Simulation summary

crystal, space group, system, method, remark, result, measured
trigonal WMoN2, P3m1, "biaxially strained by +2% in the (10-10) plane, cell otherwise fixed", DFT (PBE), doubtful, mean Fermi velocity ⟨v_F⟩ 3.306 10⁵ m/s, -
L12 PdCu3, Pm-3m, -, DFT (PBE), doubtful, mean Fermi velocity ⟨v_F⟩ 6.314 10⁵ m/s, -
PbGeCSe, P3m1, on the lattice of PbSnCSe, DFT-LDA, -, mean Fermi velocity ⟨v_F⟩ 3.632 10⁵ m/s, -
Ni2SeS, P-6m2, +3.6% shear strain between [1-100] and [0001], DFT-LDA, -, mean Fermi velocity ⟨v_F⟩ 3.926 10⁵ m/s; ΔE vs. the undeformed cell 0.192 meV/atom; shear stress 0.185 GPa, -
hcp Au, -, "biaxially strained by +1.6% in the (11-20) plane, cell otherwise fixed", r2SCAN meta-GGA, -, mean Fermi velocity ⟨v_F⟩ 13.66 10⁵ m/s, -
trigonal Ga2NSb, P3m1, -, r2SCAN+rVV10, doubtful, mean Fermi velocity ⟨v_F⟩ 4.945 10⁵ m/s, -
NiAs-type CrSb, -, non-spin-polarized, DFT (PBEsol), doubtful, mean Fermi velocity ⟨v_F⟩ 1.923 10⁵ m/s, -
CuPtMn2, F-43m, -, DFT (PBE), not the ground state, mean Fermi velocity ⟨v_F⟩ 2.364 10⁵ m/s; maximum site-projected spin moment 3.473 μB, -
L12 Au3Ni, -, under 4 GPa, DFT (PBE), -, mean Fermi velocity ⟨v_F⟩ 4.627 10⁵ m/s, -
α′-Ag3In, Pm-3m, under 15 GPa, SCAN, -, mean Fermi velocity ⟨v_F⟩ 13.91 10⁵ m/s, -
B2 HfCo, -, under 12 GPa, DFT (PBE), not the ground state, mean Fermi velocity ⟨v_F⟩ 4.243 10⁵ m/s; electron spin polarization in an energy window around E_F -11.43 %, -
rhombohedral AgGa, R-3m, at the lattice parameters of AgAl, DFT (PBE), doubtful, mean Fermi velocity ⟨v_F⟩ 10.81 10⁵ m/s, -
B2 FeSi, -, -, revPBE, -, mean Fermi velocity ⟨v_F⟩ 2.070 10⁵ m/s, -
CsCl-type SiCo, -, -, r2SCAN meta-GGA, doubtful, mean Fermi velocity ⟨v_F⟩ 2.577 10⁵ m/s, -
orthorhombic Se, Pmma, (100) plane strained biaxially by +1.2%, DFT (PBEsol), doubtful, mean Fermi velocity ⟨v_F⟩ 11.73 10⁵ m/s, -
orthorhombic RuCoPdNi, Pmmm, at the lattice parameters of FeCoPdNi, DFT (PBE), -, mean Fermi velocity ⟨v_F⟩ 2.567 10⁵ m/s; electron spin polarization in an energy window around E_F -14.18 %; maximum site-projected spin moment 1.603 μB, -
cubic MgEu, Pm-3m, -2% uniaxial deformation along [001], DFT (PBE), -, mean Fermi velocity ⟨v_F⟩ 2.265 10⁵ m/s; maximum site-projected spin moment 6.607 μB; ΔE vs. the undeformed cell 1.080 meV/atom; stress along the uniaxial loading direction (positive for tension) -0.418 GPa, -
CaZnSn2, P4/mmm, -, DFT (PBE), doubtful, mean Fermi velocity ⟨v_F⟩ 6.648 10⁵ m/s, -
Co2OS, P-6m2, -, DFT (PBEsol), -, mean Fermi velocity ⟨v_F⟩ 1.901 10⁵ m/s, -
Ta2PtCu, P4/mmm, -, DFT (PBE), doubtful, mean Fermi velocity ⟨v_F⟩ 3.665 10⁵ m/s, -
rhombohedral InGaNSb, R3m, -, r2SCAN+D3(BJ), doubtful, mean Fermi velocity ⟨v_F⟩ 4.545 10⁵ m/s, -
Li2ScTa, Pmm2, +1.5% uniaxial strain along [100], DFT (PBE), -, mean Fermi velocity ⟨v_F⟩ 3.386 10⁵ m/s, -
L11 NiCu, -, -, DFT (PBE), -, mean Fermi velocity ⟨v_F⟩ 3.491 10⁵ m/s, -
cubic ReO3, Pm-3m, -, DFT (PBEsol), -, mean Fermi velocity ⟨v_F⟩ 8.624 10⁵ m/s; isotropic shear modulus μ (Hill approximation) 129.8 GPa; Hill-averaged Young's modulus 333.7 GPa; elastic stiffness coefficient c11 659.3 GPa; elastic stiffness coefficient c12 58.67 GPa; elastic stiffness coefficient c44 68.14 GPa, "shear modulus = 110.4 GPa (cubic, 300 K, Hill average from single-crystal elastic constants, ultrasonic pulse), C11 = 570 GPa (ReO3 type, single crystal, 303 K, free vibration resonance), C12 = 7 GPa (ReO3 type, single crystal, 303 K, free vibration resonance), C44 = 68 GPa (ReO3 type, single crystal, 303 K, free vibration resonance)"
cubic LiGa3, Pm-3m, -, DFT (PBEsol), doubtful, mean Fermi velocity ⟨v_F⟩ 12.35 10⁵ m/s, -
rhombohedral NbBiCl, R3m, -, LAK, -, mean Fermi velocity ⟨v_F⟩ 5.114 10⁵ m/s, -
orthorhombic HfWSiC, Pmmm, -, r2SCAN meta-GGA, doubtful, mean Fermi velocity ⟨v_F⟩ 5.314 10⁵ m/s, -
tetragonal CuSbTe2, P-4m2, -, DFT-LDA, doubtful, mean Fermi velocity ⟨v_F⟩ 6.057 10⁵ m/s, -
trigonal TiCrN, P3m1, -, DFT (PBEsol), -, mean Fermi velocity ⟨v_F⟩ 3.496 10⁵ m/s; isotropic shear modulus μ (Hill approximation) 134.3 GPa; Hill-averaged Young's modulus 337.2 GPa; elastic stiffness coefficient c11 471.1 GPa; elastic stiffness coefficient c12 97.08 GPa; elastic stiffness coefficient c13 119.8 GPa, -
ZrN, P63/mmc, +1.5% shear strain between [11-20] and [0001], DFT-LDA, doubtful, mean Fermi velocity ⟨v_F⟩ 4.677 10⁵ m/s, -
B2 MnRh, -, -, r2SCAN+rVV10, doubtful, mean Fermi velocity ⟨v_F⟩ 4.050 10⁵ m/s, -
AuCu3-type YSn3, -, -, DFT-LDA, -, mean Fermi velocity ⟨v_F⟩ 7.686 10⁵ m/s; isotropic shear modulus μ (Hill approximation) 22.13 GPa; Hill-averaged Young's modulus 59.99 GPa; elastic stiffness coefficient c11 84.88 GPa; elastic stiffness coefficient c12 61.27 GPa; elastic stiffness coefficient c44 33.66 GPa, -